Computed values

With PW91, we obtain for Ca3Zr2HfO9 in P-3m1 a harmonic mean of the directional hole effective masses of 1.415 m_0.
With TPSS, we obtain for KCuTiN2 in P-4m2 a harmonic mean of the directional hole effective masses of 1.584 m_0.